Calculated properties

Q: What does r²SCAN with half a core hole give for an O atom (neighbours Ga at 1.85 Å (which has 5 O), In at 2.14 Å (6 O), In at 2.24 Å (6 O)) in amorphous InGaZnO4 (a-InGaZnO4) (quenched sample no. 2, free of defects, convolved with a 1 eV broadening function, energies calibrated on the observed peak of ZnO) (remark: not checked against measurements; a learned potential made the glass)?
A: The σ_peak (O K-edge absorption, 1st of 6 peaks) is 0.94 Mb, the absolute height of the 2nd of 6 peaks in the oxygen K-edge absorption spectrum is 0.83 Mb, the σ_abs at the 3rd of 6 O K-edge peaks is 0.69 Mb, the oxygen K-edge X-ray absorption cross section at peak 4 of 6 is 0.80 Mb, the oxygen K-edge X-ray absorption cross section at peak 5 of 6 is 0.81 Mb and the oxygen K-edge X-ray absorption cross section at peak 6 of 6 is 0.39 Mb.

Task: estimate the r²SCAN+rVV10 result for the etch step (*N)2SiF2 + HF(g) + HF(g) → (*N)SiF3 + *NH + HF(g) (HF breaking the Si-N back bond, with a second HF as the proton's relay; once the site has reacted with 1 HF; the site also has a dative bond to *NH2) on (0001) face of beta-Si3N4 carrying 6.0 OH and 6.0 NH groups per square nanometer (supercell cross-section 1.50 nm²) (remark: one edge is a state of the slab's back; the surface is metastable, as it has a lower form).
Answer: calculated energy gap Eg of the thin slab with its surface states prior to the reaction 4.58 eV

Task: estimate the HSE06 on r²SCAN geometries result for a Zn atom (bonded to 4 O; 3.39 Å from the defect) at interstitial H (charge -1; as H on metal; nearest metals Zn at 1.5 Å, In at 2.2 Å, Zn at 2.5 Å, In at 2.6 Å and Zn at 2.8 Å) in indium zinc oxide (amorphous, 1 In per 2 Zn) (remark: such values missed their lab check; a learned potential made the glass; usually not the lowest form at this charge; includes a lasting rearrangement of the glass).
Answer: QCC C_Q for Zn-67 -17.1 MHz

Task: estimate the r²SCAN on r²SCAN+rVV10 geometries result for 2H-WS2 (P63/mmc) with P on 1% of the S sites (3.7×10²⁰ cm⁻³) (bulk layered crystal, periodic array of neutral dopants, at the undoped r2SCAN+rVV10 lattice, no spin-orbit coupling) (remark: the same calculation in HSE06 missed its lab check).
Answer: m*_opt along c (rigid-band model of the undoped host at the same hole density) 0.788 mₑ and m*_opt ⊥ c (rigid-band model of the undoped host at the same hole density) 0.679 mₑ

Task: estimate the ωB97M-V/SMD//B3LYP-D4 with 12 explicit outer waters plus a DLPNO-CCSD(T) correction found without them result for the aqueous equilibrium [PtCl2(OH)4]²⁻ + Cl⁻ + H⁺ ⇌ [PtCl3(OH)3]²⁻ + H2O (remark: not checked against measurements, and ωB97M-V/SMD's mean absolute error on binding constants is 1.8 log units).
Answer: log10(Keq) at T = 25 °C 7.5

Q: What does RPBE give for a regular Si-O bond near the interface of HfO2/SiO2 on Si0.75Ge0.25(001) strained to Si (0.5 Å into the amorphous SiO2 from interface 1, the upper (001) face of Si0.75Ge0.25 against SiO2, total charge 0, reaction: Si-O + H2 → Si-H + H-O) (remark: one path at one site in one model; may include a change elsewhere in the stack; not checked against measurements)?
A: The activation energy of the reverse reaction is 0.85 eV.

Q: What does r²SCAN-D4//ωB97X-D3(BJ) give for the gas-phase dissociative ionization e⁻ + Te(vinyl)Cl → TeCl⁺ + C2H3 + 2 e⁻ (remark: not checked against measurements)?
A: The 0 K thermochemical threshold energy is 11.24 eV.

Task: estimate the LAK on r²SCAN geometries result for an In atom (neighbours O at 2.06, 2.09, 2.09, 2.11 and 2.17 Å; nearest metal Ga at 2.99 Å; 3.77 Å from the defect) at interstitial H (charge 0; as H on metal; nearest metals Zn at 1.7 Å, Zn at 1.8 Å, In at 2.9 Å, In at 3.3 Å and In at 3.5 Å) in amorphous mixed oxide of indium, gallium and zinc in the atomic proportions 2:1:2 (remark: a learned potential made the glass; the structure isn't a minimum in HSE06; this form is never the stable one in HSE06).
Answer: s contribution to the local spin moment in the PAW sphere -0.003 electrons, p-electron spin moment of the atom within its PAW sphere -0.001 electrons and l = 2 spin population in the atom's PAW augmentation sphere 0.003 electrons